[DFT (LDA)] In3P2As (P-4m2), P-4m2 order with 22% unlike pairs (remark: doubtful: it includes the strain energy of another functional's geometry): energy per atom referenced to the P-4m2-ordered phase with 44% unlike pairs = -0.433 meV per atom